Q: What does optB88-vdW//rev-vdW-DF2 give for the reaction CH3C(O)NCH2* → CH3C(O)NCH* + H* on Ru(0001) (remark: not checked against measurements)?
A: The energy change of the surface reaction, each species adsorbed on its own is 0.07 eV.

Q: What does r2SCAN+rVV10//rev-vdW-DF2 give for the loss of one H atom from adsorbed C2H2 to the Mo(110) surface, leaving CHC* and H*, at an oxygen precoverage of 10.7 atoms per nm² (1.12 nm² cell) (remark: not checked against measurements; the layer rearranges into a lower form than its reference; the layer has a lower arrangement that the search missed)?
A: The energy change of the surface reaction, each species adsorbed on its own is 0.60 eV.